First-principles data

Formula; Space group; Case; Theory; Remark; Mean electron effective mass [m_e]
cyclohexaselenium (selenium); -; pressure: 3 GPa; rSCAN; -; 0.31
Cu4CdHgCl8; Amm2; -; DFT-LDA; -; 0.25
C16H16N2Se4; P-1; -; rVV10; -; 2.09
C26H26Br2N2S3; P-1; -; DFT-LDA; -; 1.79
2H-barium nickelate; P6_3/mmc; -; HSE06 hybrid DFT; doubtful; 1.34
strontium stannate; Imma; -; WC; -; 0.33
double perovskite strontium aluminum niobate; -; (111)-plane biaxial strain: +1.5%; DFT (PBEsol); doubtful: the result may have an error that comes from the set-up or the analysis; 0.87
InAl6P7; R3m; +2% strain along the [11-20] axis, no transverse cell relaxation; r2SCAN meta-GGA; -; 0.35
C26H26Br2N2Te3; P-1; -; r²SCAN+D3(BJ); doubtful: the result may have an error that comes from the set-up or the analysis; 1.70
barium metaniobate; Pmma; (010)-plane biaxial strain: -1.6%; EV93; doubtful: the result may have an error that comes from the set-up or the analysis; 0.68
Al3Cu3SeS5; P31m; -; DFT (PBEsol); -; 0.29
CHP5O3; Cc; -; rVV10; -; 1.21
C10H10I2N2Pd; C2/m; -; rVV10; doubtful: the cell isn't fully relaxed; 0.72
ruthenium tetroxide; C2/c; (001)-plane biaxial strain: +1%; rev-vdW-DF2; -; 2.43
Pb7S5SeTe; R3m; -; DFT (PBEsol); doubtful: the gap is so narrow that the bands may be inverted; 0.12
In4GaScN6; P3; on the lattice of In4GaAlN6; LAK; -; 0.21
C2Cl16Si6; P-1; pressure: 4.5 GPa; rVV10; -; 0.93
SiGe3N4O2; P1; +4.5% biaxial strain in the (001) plane; r2SCAN meta-GGA; -; 0.34
Sr2HFBr2; P-4m2; -; MVS; -; 0.52
PbH3Br; Cmc21; at 7.5 GPa; r²SCAN+D3(BJ); -; 0.27
K3Ag2AuAs2; P2/c; -; r2SCAN meta-GGA; -; 0.26
B2 strontium telluride; -; pressure: 1 GPa; r2SCAN meta-GGA; -; 0.37
Cd2SbPO6; Cmcm; -; HSE06 hybrid DFT; -; 0.79
SiSn; I-4; -0.8% biaxial strain in the (001) plane; DFT-LDA; doubtful; 0.12
lithium nitrate; R-3c; +1% uniaxial strain parallel to [1-100]; SCAN; -; 4.06
YBiO2Se; Cmcm; (100)-plane biaxial strain: -1.2%; r2SCAN meta-GGA; -; 0.57
BaCuPS4; I-4; -; HSE06 hybrid DFT; -; 1.67
Si2H8N2; P21/c; at 2 GPa; DFT-LDA; -; 0.55
K3Na2AuO2Te; P-4m2; (001)-plane biaxial strain: -1%; r²SCAN+D4; -; 1.02
Cr2SSe2; R-3m; -; r²SCAN+rVV10; doubtful: the gap is so narrow that the bands may be inverted; 0.37
Cu4I3Cl; P-43m; (001)-plane biaxial strain: -1.5%, cell clamped out of plane; optB88-vdW; -; 0.18
Ba2MnP2O8; C2/m; -; r2SCAN meta-GGA; -; 1.24